Simulation summary

With DFT (PBEsol), we obtain for a sheet of CoCl2 (+1.5% uniaxial strain along a shortest lattice vector) an E_vac − E_F of 6.00 eV. Calculations on a two-dimensional (2D) nanosheet of ordered Hf0.5Zr0.5SnTe4 with r2SCAN+rVV10 yield an E_vac − E_F of 5.21 eV. Calculations on a two-dimensional (2D) nanosheet of WTiS2Se2 with DFT (PBEsol) (remark: doubtful) yield an E_vac − E_F of 5.24 eV. Calculations on a two-dimensional (2D) nanosheet of TiBr3 (+0.75% uniaxial strain along a shortest lattice vector) with DFT (PBE) yield an E_vac − E_F of 4.85 eV.